{"formula": "hafnium zirconium oxide Hf3ZrO", "sg": "Pm-3m, cubic", "xc": "LDA", "volume [Å³ per atom]": 17}
{"formula": "CdZn2S3", "sg": "I-4m2", "case": "+2.25% biaxial strain in the (001) plane, other dimensions held", "xc": "r²SCAN", "hole mass (harmonic mean over directions) [m_e]": 0.411, "energy relative to the unstrained cell [meV/atom]": 9.253, "mean in-plane stress, positive in tension [GPa]": 3.130}
{"formula": "monoclinic In2Ge2O7", "xc": "GGA-PBEsol", "remark": "doubtful: the result may have an error that comes from the set-up or the analysis", "lowest optical phonon at the zone centre (negative if imaginary) [cm⁻¹]": -65.98}
{"formula": "Ga5Sb3Te3", "sg": "Pmm2, orthorhombic", "xc": "rMS-RPBEl", "volume [Å³ per atom]": 32}